When Tl3Co on amorphous HfO2 is calculated with r2SCAN with HSE06 band edges (remark: a learned potential made the glass; doubtful), the hole barrier is 3.99 eV.